Calculations on Pb3GeSe4 (I4/mmm) (on the lattice of Pb3SnSe4) with PBEsol yield a strong-absorption onset (α = 10 μm⁻¹) of 1.103 eV, a reflectance at 589 nm of 62.22 %, a 589 nm refractive index of 5.877, a k at 589 nm of 3.865, a 193 nm refractive index of 1.093 and a k at 193 nm of 1.266.
With HSE06, we obtain for Hg3BeS2Se2 (Cmm2) a strong-absorption onset (α = 10 μm⁻¹) of 2.496 eV, a reflectance at 589 nm of 24.80 %, a 589 nm refractive index of 2.958, a k at 589 nm of 0.263, a 193 nm refractive index of 2.164 and a k at 193 nm of 1.415.
With LDA, we obtain for AgAlTiSe4 (I-4) a strong-absorption onset (α = 10 μm⁻¹) of 1.536 eV, a reflectance at 589 nm of 34.63 %, a 589 nm refractive index of 3.379, a k at 589 nm of 1.225, a 193 nm refractive index of 1.842 and a k at 193 nm of 1.715.
Calculations on AlBiO3 (C2/m) with PBE0 yield a strong-absorption onset (α = 10 μm⁻¹) of 4.879 eV, a reflectance at 589 nm of 13.47 %, a 589 nm refractive index of 2.159, a k at 589 nm of 0.000, a 193 nm refractive index of 2.739 and a k at 193 nm of 0.850.
Calculations on Pb2SnTi3O9 (Cmmm) with evGW@r²SCAN yield a strong-absorption onset (α = 10 μm⁻¹) of 4.154 eV, a reflectance at 589 nm of 20.87 %, a 589 nm refractive index of 2.682, a k at 589 nm of 0.000, a 193 nm refractive index of 2.680 and a k at 193 nm of 1.630.
Calculations on TiGeO4 (C2/m) with HSE06 yield a strong-absorption onset (α = 10 μm⁻¹) of 4.896 eV, a reflectance at 589 nm of 12.95 %, a 589 nm refractive index of 2.124, a k at 589 nm of 0.000, a 193 nm refractive index of 2.185 and a k at 193 nm of 1.074.
With HSE06, we obtain for Ga2SeSTe (Cc) (+4.5% shear strain between [010] and [001]) a strong-absorption onset (α = 10 μm⁻¹) of 3.215 eV, a reflectance at 589 nm of 20.95 %, a 589 nm refractive index of 2.688, a k at 589 nm of 0.000, a 193 nm refractive index of 2.364 and a k at 193 nm of 2.085.
With r2SCAN, we obtain for MgSnSi2O7 (C2) a strong-absorption onset (α = 10 μm⁻¹) of 5.716 eV, a reflectance at 589 nm of 7.105 %, a 589 nm refractive index of 1.727, a k at 589 nm of 0.000, a 193 nm refractive index of 1.937 and a k at 193 nm of 0.367.
With PBEsol, we obtain for AgCNO (Pnnm) a strong-absorption onset (α = 10 μm⁻¹) of 4.150 eV, a reflectance at 589 nm of 11.30 %, a 589 nm refractive index of 2.013, a k at 589 nm of 0.000, a 193 nm refractive index of 2.167 and a k at 193 nm of 1.049.
With LAK, we obtain for K2Au2HfTe4 (C222) a strong-absorption onset (α = 10 μm⁻¹) of 1.772 eV, a reflectance at 589 nm of 36.11 %, a 589 nm refractive index of 3.625, a k at 589 nm of 1.142, a 193 nm refractive index of 1.678 and a k at 193 nm of 1.769.
With mBJ, we obtain for BaLi4Sb2 (R-3m) (+6.75% [0001]/[11-20] shear strain) a strong-absorption onset (α = 10 μm⁻¹) of 2.017 eV, a reflectance at 589 nm of 35.29 %, a 589 nm refractive index of 3.784, a k at 589 nm of 0.709, a 193 nm refractive index of 0.875 and a k at 193 nm of 1.821.
Calculations on Ag2HgSnS2Se2 (Fmm2) with r2SCAN yield a strong-absorption onset (α = 10 μm⁻¹) of 1.559 eV, a reflectance at 589 nm of 25.21 %, a 589 nm refractive index of 2.781, a 193 nm refractive index of 2.104 and a k at 193 nm of 1.671.